DFT results

Cd2SnS2Se (P3m1, no. 156), neutral Se-on-S antisite (Se(S)) (next to 6 Cd), supercell size: 24 atoms, reference: pure elements by PBEsol → energy of formation 0.12 eV
Sr2CdAs2 (Cmc2_1, no. 36), neutral Cd vacancy (V(Cd)), supercell size: 30 atoms, reference: pure elements by PET-OMat-S+D3(BJ) (machine-learned potential) → energy of formation 2.15 eV